We ran RPBE//r2SCAN+rVV10 on the reaction ZrCl3* + F* → Zr vacancy + ZrFCl3(g) at a top Zr atom (originally bonded to 6 F) on ZrF4(100) in the β phase (1.54 nm² surface cell) (remark: not checked against measurements; a state may be metastable) and found that its etch product desorption energy is -0.41 eV.

When the boron–vacancy pair in Si (charge 0, spin 1/2, about Cs symmetry, nucleus: Si with 3 Si at 2.37 to 2.47 Å, 3.7 Å from the atom with the most spin, mean of 2 alike) is calculated with PBEsol on HSE06 geometries (remark: the isotropic part lacks core polarization), the Fermi-contact hyperfine coupling a for silicon-29 is -53.8 MHz and the axial component b of the ²⁹Si hyperfine tensor (A∥ = a + 2b) is -3.49 MHz.

We ran r2SCAN on an O atom (bonded to 3 Ga; 3.98 Å from the defect) at an O vacancy holding two H (charge 0; as two H on metals; the missing O was bonded to 3 Ga; nearest metals Ga at 1.7 Å, Ga at 1.9 Å, Ga at 2.1 Å, Ga at 2.9 Å and Ga at 3.2 Å) in Ga2O3 in the amorphous state (remark: such values missed their lab check; a learned potential made the glass) and found that its oxygen-17 quadrupolar coupling C_Q is 4.43 MHz and its quadrupolar asymmetry parameter ηQ is 0.56.

When a C atom (in C2H5Zn; bonded to 2 H, C and Zn) of the adsorbed product of the step O-SiMe3* + ZnEt2 → O-ZnEt* + SiMe3Et (earlier: SiMe3(NMe2) binds at O-H and loses NMe2 as HNMe2) on OH-terminated α-cristobalite SiO2(101) bearing 4.9 single Si–OH groups per square nanometer (surface concentration Γ = 0.61 nm⁻²) is calculated with r2SCAN+rVV10 (remark: the product may have lower forms), the shortest C-H bond distance is 1.09 angstrom, the largest bonded C–H distance is 1.10 angstrom, the bond distance R(C–C) is 1.53 angstrom, the internuclear distance of the carbon-zinc bond is 1.92 angstrom and the z coordinate relative to the highest non-hydrogen atom of the slab without adsorbate is 2.0 angstrom.